Simulation summary

## free-standing (010) slab of polar orthorhombic (Pca21) HfO₂ with 4 cation layers, polar c axis, coverage of 2 H₂O per 26 Å² on each face
one-shot HSE06 on r²SCAN+rVV10 orbitals and geometries results
remark: not checked against measurements; sensitive to the arrangement of H
ionisation energy change ΔIE from the bare film (bulk band-edge reference, two-face average): -0.59 eV

## a free-standing (111) film of 8 cation layers cut from polar orthorhombic (Pca21) ZrO2, polar axis c, with 4 H2O taken up on each face and 1 × (H⁺ taken off on the positive face and H⁺ added on the negative face) per 46 Å² cell
one-shot HSE06 on r²SCAN+rVV10 orbitals and geometries results
remark: not checked against measurements; some molecules are loosely bound and turn easily; sensitive to the arrangement of H
ionisation energy change ΔIE from the bare film (bulk band-edge reference, two-face average): -1.59 eV

## free-standing (110) slab of polar orthorhombic (Pca21) Hf₀.₅Zr₀.₅O₂ with 8 cation layers, polarization along the c axis, alternating Hf/Zr layers, coverage of 3 HF per 37 Å² on each surface
one-shot HSE06 on r²SCAN+rVV10 orbitals and geometries results
remark: not checked against measurements; sensitive to the arrangement of H
ionisation energy change ΔIE from the bare film (bulk band-edge reference, two-face average): 1.75 eV

## 6-cation-layer unsupported (112) slab of anatase TiO₂ (space group I41/amd), after replacement of 1 O with 1 NH per 29 Å² on each of the two surfaces
one-shot HSE06 on r²SCAN+rVV10 orbitals and geometries results
remark: not checked against measurements; sensitive to the arrangement of H
ionisation energy change ΔIE from the bare film (bulk band-edge reference, two-face average): -0.99 eV